Computed values

## MgMnB₄ (No. 191)
r2SCAN + SOC results
mL(Mn) with spins along the c direction: 0.004 μ_B
orbital contribution to the Mn magnetic moment with spins oriented along the a axis: -0.001 μ_B

## Mn₂PtTe₆ (No. 162)
r2SCAN + SOC results
mL(Pt) with spins along the c direction: 0.002 μ_B
mL(Te) with spins along the c direction: 0.026 μ_B
m_orb(Pt) for M ∥ [1 1̄ 0]: -0.009 μ_B
m_orb(Te) for M ∥ [1 1̄ 0]: 0.022 μ_B

## Ta₂MnAl₃ (No. 166)
r2SCAN + SOC results
Mn orbital moment for magnetization along [−0.02 0.02 1]: 0.050 μ_B
Mn orbital moment for magnetization along [1 −1 0.01]: 0.062 μ_B

## CrNi₂Rh (No. 123)
r2SCAN + SOC results
mL(Cr) with spins along the c direction: 0.005 μ_B
mL(Rh) with spins along the c direction: 0.049 μ_B
orbital contribution to the Cr magnetic moment with spins oriented along the a axis: -0.002 μ_B
orbital contribution to the Rh magnetic moment with spins oriented along the a axis: 0.049 μ_B

## Cr₂Pd₆Cu (No. 69)
r2SCAN + SOC results
m_orb(Cr) for M ∥ b: 0.009 μ_B
mL(Cr) with spins along the c direction: 0.025 μ_B

## Pd₄Pt (No. 166)
r2SCAN + SOC results
mL(Pt) with spins along the c direction: 0.080 μ_B
orbital contribution to the Pt magnetic moment with spins oriented along the a axis: 0.131 μ_B

## Hf₂Fe₃Si₄ (No. 64)
r2SCAN + SOC results
orbital contribution to the Hf magnetic moment with spins oriented along the a axis: -0.006 μ_B
mL(Hf) with spins along the c direction: -0.007 μ_B

## K₂LiCrCl₆ (No. 164)
r2SCAN + SOC results
m_orb(Cr) for M ∥ [110]: -0.015 μ_B
m_orb(Cr) for M ∥ [1 1̄ 0]: -0.015 μ_B

## Sc6MnGa5 (Immm)
r2SCAN + SOC results
orbital contribution to the Mn magnetic moment with spins oriented along the a axis: 0.020 μ_B
m_orb(Mn) for M ∥ b: 0.011 μ_B

## Fe3Ir (Immm)
r2SCAN + SOC results
mL(Ir) with spins along the c direction: 0.080 μ_B
m_orb(Ir) for M ∥ b: 0.092 μ_B

## M-type gadolinium tantalate (No. 15)
r2SCAN + SOC results
m_orb(Gd) for M ∥ b: 0.015 μ_B
Gd orbital moment for magnetization along [0.65 0 1]: 0.014 μ_B

## Hf2CoGa (P21/m)
r2SCAN + SOC results
Co orbital moment for magnetization along [1 0 0.31]: 0.063 μ_B

## YScNi10 (Pmmm)
r2SCAN + SOC results
orbital contribution to the Y magnetic moment with spins oriented along the a axis: -0.004 μ_B
m_orb(Y) for M ∥ b: -0.004 μ_B

## Tl₃Cd₂MnCl₉ (No. 164)
r2SCAN + SOC results
orbital contribution to the Mn magnetic moment with spins oriented along the a axis: 0.004 μ_B
Mn orbital moment for magnetization along [−0.12 −0.25 1]: 0.004 μ_B

## LiMnF₅ (No. 59)
r2SCAN + SOC results
m_orb(Mn) for M ∥ [302]: -0.020 μ_B

## MnNiRh₂ (No. 123)
r2SCAN + SOC results
mL(Mn) with spins along the c direction: 0.017 μ_B
mL(Rh) with spins along the c direction: 0.002 μ_B
orbital contribution to the Mn magnetic moment with spins oriented along the a axis: 0.025 μ_B
orbital contribution to the Rh magnetic moment with spins oriented along the a axis: 0.006 μ_B